Task: estimate the GGA-PBE result for orthorhombic SrCo6Si6 in Ibam, No. 72.
Answer: cell volume per atom 13.0 Å³ per atom

Q: What does rev-vdW-DF2 give for SrSnS3 in R3m (at 6 GPa)?
A: The volumetric strain is -8.698 %.

Task: estimate the GGA-PBEsol result for TaVO5 in I4mm (remark: doubtful: the gap is so narrow that the bands may be crossed or inverted).
Answer: calculated Eg 0.14 eV

Q: What does GFN1-xTB (tight binding) give for monoclinic TiMoS3 in P21/m, No. 11 (-1.5% (001) biaxial strain) (remark: doubtful: it relaxed to a cell whose proportions differ from the given one's by over 8%)?
A: The DOS within ~0.2 eV of EF is 2.124 states/eV per atom, the strain energy is 1.979 meV per atom and the mean in-plane stress (negative in compression) is -1.254 GPa.

Q: What does GGA-PBEsol give for trigonal MgGeN2 (magnesium germanium nitride) in P3m1, No. 156 (remark: doubtful)?
A: The formation energy is -0.50 eV/atom.

Task: estimate the PBE+rVV10L result for monoclinic Se5O in C2, No. 5.
Answer: harmonic average of the effective mass of holes over crystal directions 0.451 m_e

Q: What does vdW-DF-cx give for PdAs2 in I4/mmm (+2.4% biaxial strain in the (001) plane)?
A: The DOS within ~0.2 eV of EF is 0.414 states/eV per atom, the mean Fermi speed is 7.802 10⁵ m/s, the strain energy is 7.175 meV per atom and the mean in-plane stress (negative in compression) is 2.556 GPa.

Task: estimate the PET-OMat-S (machine-learned potential) result for rhombohedral BiAlO3 in R3m, No. 160 (-1.5% (0001) biaxial strain).
Answer: cell volume per atom 11.2 Å³ per atom

Q: What does GGA-PBEsol give for hexagonal Li2InSi in P63/mmc, No. 194 (at 2 GPa)?
A: The cell volume per atom is 18.6 Å³ per atom.

Task: estimate the GGA-PBE result for tetragonal Sc2O2Se in I4/mmm, No. 139 (remark: without LO-TO splitting).
Answer: highest-frequency Γ mode without LO–TO splitting 583 cm^-1

Q: What does GGA-PBE give for monoclinic ordered In0.75Ga0.25As in Cm, No. 8?
A: The softest optical mode frequency at q = 0 (negative if unstable) is 40.03 cm^-1.

Q: What does GGA-PBEsol give for orthorhombic ordered Nb0.5Ta0.5ZrSi2 in Pmmm, No. 47?
A: The density is 7.159 g/cm³, the mean NN distance is 2.635 Å, the unit cell dimension a is 3.714 Å, the unit cell dimension b is 4.714 Å, the c lattice constant is 7.534 Å and the average Zr-site bond length (12 nearest neighbors) is 2.888 Å.

Task: estimate the GGA-PBE result for Mn4AuZn3 in P4/mmm.
Answer: unit cell dimension a 3.090 Å, c lattice constant 12.17 Å, density 8.759 g/cm³, mean NN distance 2.646 Å, shortest bond length from Mn to its first coordination sphere 2.618 Å and distance from Mn to its farthest first-shell neighbor 3.361 Å

Q: What does vdW-DF-cx give for spinel lithium zinc niobate (+1.6% [001] uniaxial strain, lateral dimensions fixed)?
A: The electron effective mass m* is 0.94 m_e.

Q: What does PW91 give for cubic ordered Sc0.5In0.5N in Fd-3m, No. 227 (remark: doubtful: it includes the strain energy of another functional's geometry)?
A: The energy relative to the ordered R-3m structure is 3.234 meV per atom.

Q: What does MACE-MPA-0 (machine-learned potential) give for Cu4AlGa3O8 in P-3m1 (remark: without LO-TO splitting)?
A: The highest-frequency Γ mode without LO–TO splitting is 717 cm^-1.

Q: What does PET-OMat-S (machine-learned potential) give for tetragonal Pt4AgLiIn2 in P4/mmm, No. 123?
A: The softest optical mode frequency at q = 0 (negative if unstable) is 61.91 cm^-1.

As measured, ZrO2 (Fm-3m) has a band gap of 5.8 eV (cubic fluorite, indirect).
Q: What does HSE06@PBE give for c-zirconia?
A: The calculated Eg is 5.33 eV.

Task: estimate the GGA-PBEsol result for cubic K2LuAgI6 in Fm-3m, No. 225.
Answer: electron effective mass m* 0.22 m_e

Task: estimate the GGA-PBE result for hexagonal ordered Ru2Ge0.5Si0.5 in P-6m2, No. 187.
Answer: DOS within ~0.2 eV of EF 1.292 states/eV per atom, spin polarization near EF -34.32 % and largest local spin magnetic moment μ_spin 0.603 μ_B

Task: estimate the r²SCAN result for rhombohedral GaIn6P7 in R3m, No. 160 ((0001) plane strained biaxially by -2.4%, remaining dimensions unchanged).
Answer: electron effective mass m* 0.13 m_e

Task: estimate the GGA-PBEsol result for monoclinic Tl3Cu5O4 in C2, No. 5 (remark: doubtful).
Answer: harmonic average of the effective mass of holes over crystal directions 1.028 m_e

Q: What does HSE06@PBE give for In4S5Se in C2 (+1% uniaxial strain along [100], other dimensions held) (remark: doubtful: the step to a band edge, which was taken from another method's bands, may not hold here)?
A: The calculated Eg^dir is 1.315 eV.

Task: estimate the r²SCAN result for rhombohedral CuPb4Se4S4 in R3m, No. 160.
Answer: DOS within ~0.4 eV of EF 0.438 states/eV per atom

Q: What does PBE+U give for tetragonal GdOs2As2 in P4/nmm, No. 129?
A: The net magnetization is 0.00 μB per atom.

Task: estimate the PET-OMat-S (machine-learned potential) result for Sn2Sb2Se5 in Cm (+2.4% biaxial strain in the (001) plane).
Answer: strain energy 7.126 meV per atom and mean in-plane stress (negative in compression) 1.558 GPa

Task: estimate the PBE+D3(BJ) result for hexagonal AlBN2 in P-6m2, No. 187 (at 1.5 GPa).
Answer: electron effective mass m* 0.65 m_e

Task: estimate the LDA result for orthorhombic Pd2Ge in Pnma, No. 62 (lattice parameters set to Ni2Ge values).
Answer: DOS within ~0.4 eV of EF 0.267 states/eV per atom

Q: What does GGA-PBEsol give for monoclinic MnGaS2I in P2/m, No. 10 (lattice parameters set to MnGaSe2I values)?
A: The net magnetization is 0.00 μB per atom.

Q: What does LAK give for Tl2CO in P3m1 (on the lattice of In2CO)?
A: The DOS within ~0.2 eV of EF is 0.172 states/eV per atom and the mean Fermi speed is 5.493 10⁵ m/s.

Q: What does HSE06@PBE give for Ga2AlBN4 in P3m1 (at 8 GPa)?
A: The calculated Eg is 4.66 eV.

Task: estimate the GGA-PBE result for Na2Be3S4 in P-6m2 (-1.2% biaxial strain in the (0001) plane).
Answer: strain energy 2.462 meV per atom and mean in-plane stress (negative in compression) -1.733 GPa